Simulation summary

According to r2SCAN meta-GGA, SrCoRhGe2 (I-4m2) has an unsigned quadrupole coupling constant (QCC) of Ge of 35.2 MHz and a highest NQR transition frequency for Ge of 5.86 MHz. At the r2SCAN+U level, InCeCs$_{2}$Cl$_{6}$ (Pmmn) shows an unsigned quadrupole coupling constant (QCC) of In of 33.6 MHz and a highest NQR transition frequency for In of 5.30 MHz. According to r2SCAN+U+rVV10, CrTl$_{2}$KBr$_{6}$ (R$\bar{3}$) has an unsigned quadrupole coupling constant (QCC) of Br of 171 MHz and a highest NQR transition frequency for Br of 86.1 MHz. At the r2SCAN+rVV10 level, InCa$_{2}$Br$_{5}$ (Cmcm) shows an unsigned quadrupole coupling constant (QCC) of In of 73.8 MHz and a highest NQR transition frequency for In of 12.0 MHz. At the r2SCAN meta-GGA level, Sn$_{3}$GaZn$_{4}$Ba$_{2}$ (P$\bar{4}$m2) shows an unsigned quadrupole coupling constant (QCC) of Ga of 35.4 MHz and a highest NQR transition frequency for Ga of 17.7 MHz. At the r2SCAN meta-GGA level, Mn$_{4}$Sr$_{3}$Ge$_{4}$ (I$\bar{4}$3m) shows an unsigned quadrupole coupling constant (QCC) of Mn of 20.6 MHz, a highest NQR transition frequency for Mn of 5.52 MHz, an electric field gradient V$_{zz}$ at Ge of -4.86 ×10²¹ V/m², an EFG asymmetry (Ge) of 0.83, an unsigned quadrupole coupling constant (QCC) of Ge of 23.0 MHz and a highest NQR transition frequency for Ge of 3.62 MHz. At the r2SCAN+U level, WCrLaO$_{6}$ (P$\bar{3}$1c) shows an unsigned quadrupole coupling constant (QCC) of O of 1.15 MHz and a highest NQR transition frequency for O of 0.315 MHz. At the r2SCAN+rVV10 level, RbIO$_{2}$Cl$_{2}$ (Cmcm) shows an unsigned quadrupole coupling constant (QCC) of I of 882 MHz, a highest NQR transition frequency for I of 255 MHz, an electric field gradient V$_{zz}$ at Cl of 18.4 ×10²¹ V/m², an EFG asymmetry (Cl) of 0.00, an unsigned quadrupole coupling constant (QCC) of Cl of 36.3 MHz and a highest NQR transition frequency for Cl of 18.2 MHz. At the r2SCAN meta-GGA level, Al$_{3}$GaLa (I4mm) shows an unsigned quadrupole coupling constant (QCC) of Ga of 5.83 MHz and a highest NQR transition frequency for Ga of 2.92 MHz. At the r2SCAN meta-GGA level, AlPt$_{3}$Ca$_{2}$Ge$_{4}$ (P$\bar{4}$m2) shows an unsigned quadrupole coupling constant (QCC) of Al of 4.84 MHz and a highest NQR transition frequency for Al of 1.45 MHz. At the r2SCAN meta-GGA level, AlInAu$_{3}$ (P2$_{1}$/m) shows an unsigned quadrupole coupling constant (QCC) of Al of 3.48 MHz and a highest NQR transition frequency for Al of 0.988 MHz. At the r2SCAN meta-GGA level, RhV$_{2}$Ti$_{2}$ (I4/mmm) shows an unsigned quadrupole coupling constant (QCC) of V of 3.97 MHz, a highest NQR transition frequency for V of 0.848 MHz, an electric field gradient V$_{zz}$ at Rh of -5.43 ×10²¹ V/m² and an EFG asymmetry (Rh) of 0.18. According to r2SCAN+rVV10, BiLa$_{2}$Sb$_{4}$ (P$\bar{4}$m2) has an unsigned quadrupole coupling constant (QCC) of Bi of 171 MHz and a highest NQR transition frequency for Bi of 28.5 MHz. At the r2SCAN meta-GGA level, In$_{3}$Ru$_{2}$NiSc$_{3}$ (P$\bar{6}$2m) shows an unsigned quadrupole coupling constant (QCC) of Ni of 15.0 MHz, a highest NQR transition frequency for Ni of 7.49 MHz, an electric field gradient V$_{zz}$ at Ru of 4.31 ×10²¹ V/m², an EFG asymmetry (Ru) of 0.00, an unsigned quadrupole coupling constant (QCC) of Ru of 47.9 MHz and a highest NQR transition frequency for Ru of 14.4 MHz. According to r2SCAN meta-GGA, KSr2BiF8 (I4/mmm) has an unsigned quadrupole coupling constant (QCC) of Sr of 5.87 MHz, a highest NQR transition frequency for Sr of 0.979 MHz, an electric field gradient V$_{zz}$ at Bi of -3.28 ×10²¹ V/m², an EFG asymmetry (Bi) of 0.00, an unsigned quadrupole coupling constant (QCC) of Bi of 33.5 MHz and a highest NQR transition frequency for Bi of 5.58 MHz. According to r2SCAN meta-GGA, Rh$_{2}$RuNiLa$_{8}$ (P2/m) has an unsigned quadrupole coupling constant (QCC) of Ru of 54.4 MHz, a highest NQR transition frequency for Ru of 14.5 MHz, an electric field gradient V$_{zz}$ at Rh of -5.57 ×10²¹ V/m² and an EFG asymmetry (Rh) of 0.79. At the r2SCAN+rVV10 level, MnGeAsO (P4/nmm) shows an unsigned quadrupole coupling constant (QCC) of Ge of 44.4 MHz, a highest NQR transition frequency for Ge of 7.40 MHz, an electric field gradient V$_{zz}$ at As of -3.72 ×10²¹ V/m², an EFG asymmetry (As) of 0.00, an unsigned quadrupole coupling constant (QCC) of As of 28.0 MHz and a highest NQR transition frequency for As of 14.0 MHz. According to r2SCAN+rVV10, LaRbSiS$_{4}$ (Pnma) has an unsigned quadrupole coupling constant (QCC) of La of 43.5 MHz, a highest NQR transition frequency for La of 8.37 MHz, an electric field gradient V$_{zz}$ at Si of -1.20 ×10²¹ V/m² and an EFG asymmetry (Si) of 0.38. According to r2SCAN meta-GGA, PbCo$_{2}$Lu$_{2}$ (Cmmm) has an unsigned quadrupole coupling constant (QCC) of Co of 23.6 MHz, a highest NQR transition frequency for Co of 4.58 MHz, an electric field gradient V$_{zz}$ at Pb of -32.4 ×10²¹ V/m² and an EFG asymmetry (Pb) of 0.06. According to r2SCAN+U, MnBiO$_{4}$ (I4$_{1}$/a) has an unsigned quadrupole coupling constant (QCC) of Mn of 35.4 MHz, a highest NQR transition frequency for Mn of 10.6 MHz, an electric field gradient V$_{zz}$ at O of 8.26 ×10²¹ V/m², an EFG asymmetry (O) of 0.66, an unsigned quadrupole coupling constant (QCC) of O of 5.11 MHz and a highest NQR transition frequency for O of 1.43 MHz. According to r2SCAN meta-GGA, Zr$_{4}$As$_{3}$ (I$\bar{4}$3d) has an unsigned quadrupole coupling constant (QCC) of As of 60.9 MHz and a highest NQR transition frequency for As of 30.4 MHz. According to r2SCAN meta-GGA, Hf2Pd2In (P4/mbm) has an unsigned quadrupole coupling constant (QCC) of Pd of 120 MHz, a highest NQR transition frequency for Pd of 32.0 MHz, an electric field gradient V$_{zz}$ at In of 9.35 ×10²¹ V/m², an EFG asymmetry (In) of 0.00, an unsigned quadrupole coupling constant (QCC) of In of 174 MHz and a highest NQR transition frequency for In of 29.1 MHz. According to r2SCAN+rVV10, Rb2NaVSe4 (Fddd) has an unsigned quadrupole coupling constant (QCC) of Na of 2.85 MHz, a highest NQR transition frequency for Na of 1.43 MHz, an electric field gradient V$_{zz}$ at V of 1.02 ×10²¹ V/m², an EFG asymmetry (V) of 0.89, an unsigned quadrupole coupling constant (QCC) of V of 1.29 MHz and a highest NQR transition frequency for V of 0.252 MHz. According to r2SCAN meta-GGA, Zn$_{2}$LaGe$_{2}$ (I4/mmm) has an unsigned quadrupole coupling constant (QCC) of Zn of 3.96 MHz, a highest NQR transition frequency for Zn of 1.19 MHz, an electric field gradient V$_{zz}$ at Ge of 10.2 ×10²¹ V/m², an EFG asymmetry (Ge) of 0.00, an unsigned quadrupole coupling constant (QCC) of Ge of 48.5 MHz and a highest NQR transition frequency for Ge of 8.08 MHz.